Simulation summary

r2SCAN+rVV10 run on Pb4SbP3 (space group P-3) finished: shear elastic modulus = 12 GPa, Young's modulus (Y) = 32 GPa
the Bethe-Salpeter equation (on r2SCAN's bands, from G0W0's gap) run on TlPO3 (space group Pnma), gap: G0W0 finished: calculated first bright exciton energy (based on the G0W0 gap) = 6.10 eV
HSE06 run on Zn2AsI (space group I-42d) finished: calculated smallest direct gap = 2.30 eV
r2SCAN with independent particles and G0W0's gap, where absorption reaches 1 per μm run on AlSbO4 (space group Cmmm), gap: G0W0, wavelength: 589, thickness: 500 (remark: 0.72 eV above the gap) finished: E(α = 1 μm⁻¹) = 5.42 eV
PBEsol+DMFT at 600 K with no U on the anions, paramagnetic, from the conductivity under 0.5 eV run on Fe3O5 (space group C2/c), double counting: following, bands: pbesol, kelvin: 600, wavelength: 633 (remark: as a metal, which may be false) finished: plasma energy ħω_p from σ_1(ω) below 0.5 eV in dynamical mean-field theory = 1.50 eV
r2SCAN run on TlAgZn2As2Se6 (100) surface (space group I222) finished: surface energy per unit area = 0.40 J m⁻²
r2SCAN run on Ti2CO (space group R-3m), spin-orbit: if heavy finished: logarithmic average phonon frequency ω_log in r2SCAN, including any spin-orbit correction = 36.1 meV, clean-limit London penetration depth (r2SCAN, with any spin-orbit correction) = 41 nm, ξ_0 (clean limit, r2SCAN + any SOC correction) = 422 nm, relative width of the superconducting gap distribution on the Fermi surface in r2SCAN, with any spin-orbit coupling correction = 58 %, λ⟨ω²⟩ (r2SCAN, with any SOC correction) = 811 meV², μ₀H_c(0 K) = 15 mT
r2SCAN run on Ca2LaTaO6 (space group P-1) finished: bulk modulus B = 141 GPa
phonons at Γ and the response to a field (r2SCAN) run on RhPTe (space group P213), temperature: 600, bands: hse06, carriers: electrons, doping: 21 finished: static relative permittivity supplied to AMSET = 24.6, effective polar optical phonon energy ħω_po = 34 meV
r2SCAN run on ScZrAl6 (space group Fm-3m) finished: average volume per atom = 17.1 A^3/atom
r2SCAN+U+rVV10 run on KFeSiO4 (space group P21) finished: calculated smallest direct gap = 3.18 eV
r2SCAN run on Ti2NbRe (space group Fm-3m) finished: calculated band gap = 0.00 eV